DFT results

In1 Li1 S2(10-14) (R-3m)
functional: r2SCAN+rVV10
surface energy: 0.51 J/m²

Al1 Cu1 S2(01-11) (P3m1)
functional: r2SCAN+rVV10
remark: may be polar
surface energy: 0.59 J/m²

La1 Mo1 S14 Ta3 W3(0001) (P-6)
functional: r2SCAN+rVV10
remark: may be polar
surface energy: 0.72 J/m²

Ag2 Ge1 Hg1 Te4(001) (I-4)
functional: r2SCAN+rVV10
remark: may be polar
surface energy: 0.40 J/m²

Li1 Mo6 Na3 Se8(10-11) (R-3)
functional: r²SCAN
remark: perhaps lowered by a distortion
surface energy: 0.34 J/m²

C15 PrPt2(100), another cut
functional: r²SCAN
surface energy: 1.63 J/m²

Ba1 Cu2 Mg2 P4 Sr2(0001) (P-3)
functional: r²SCAN
surface energy: 0.77 J/m²

Mn1 Ru2 Ti1 V4(001) (P4/mmm)
functional: r²SCAN
surface energy: 2.98 J/m²

Al2 Mg9 P8(111) (Cc)
functional: r²SCAN
remark: may be polar
surface energy: 0.78 J/m²

Mo1 Se3 Te1 W1(01-13) (P3m1)
functional: r²SCAN
remark: may be polar
surface energy: 0.76 J/m²

O6 Ta1 Ti2(11-1) (C2/m)
functional: r2SCAN+U
surface energy: 1.08 J/m²

C2 Lu1 W1(100) (Fd-3m)
functional: r²SCAN
surface energy: 1.17 J/m²

Al2 As1 Sb1(110) (Pmn2_1)
functional: r2SCAN+rVV10
surface energy: 1.00 J/m²

Co1 Fe1 Ge2(10-1) (P2_1)
functional: r²SCAN
surface energy: 1.13 J/m²

Fe2 Ni11 O14(12-2) (P-1)
functional: r²SCAN
surface energy: 1.07 J/m²

Mo2Te3Se (Cmce), (001) surface
functional: r2SCAN+rVV10
surface energy: 0.19 J/m²

Ga19 O40 Sb1 Sn5(20-1) (Cm)
functional: r²SCAN
surface energy: 0.75 J/m²

Cl32 Dy15 I15 Mg2(201) (P1)
functional: r2SCAN+rVV10
remark: may be polar
surface energy: 0.12 J/m²

pyrochlore Y2Ge2O7(211) (Fd-3m)
functional: r²SCAN
surface energy: 1.81 J/m²

Ba1 Sn2 Te2(10-11) (P-3m1)
functional: r2SCAN+rVV10
surface energy: 0.46 J/m²

In1 Pt3 Sn5(051) (Imm2)
functional: r2SCAN+rVV10
surface energy: 0.90 J/m²

CaLaSi2Te6 (R3), (0001) surface
functional: r2SCAN+rVV10
surface energy: 0.14 J/m²

Ge3 O8 Pt1(110) (P-42_1m)
functional: r²SCAN
surface energy: 1.29 J/m²

C1 Na2 S3(001) (C2/c)
functional: r2SCAN+rVV10
surface energy: 0.27 J/m²

Cl4 Ge1 Rb2(012) (Pnma)
functional: r2SCAN+rVV10
surface energy: 0.25 J/m²

As8 Mo9 V1(210) (P4/m)
functional: PBEsol
surface energy: 1.59 J/m²

HgIn2S4 (R3m), (01-12) surface
functional: r2SCAN+rVV10
remark: may be polar
surface energy: 0.47 J/m²

Au6 Hf11 N6(001) (Pmmn)
functional: r²SCAN
surface energy: 1.14 J/m²

Al2 Au1 Ru1(103) (P4/mmm)
functional: r²SCAN
surface energy: 1.55 J/m²

CdSnSbP (Cc), (110) surface
functional: r2SCAN+rVV10
remark: may be polar
surface energy: 0.65 J/m²

P4 Si1 Sn1 Zn2(121) (I-4)
functional: r²SCAN
surface energy: 0.94 J/m²

Cl4 Sn1(10-1) (P2_1/c)
functional: r2SCAN+rVV10
surface energy: 0.11 J/m²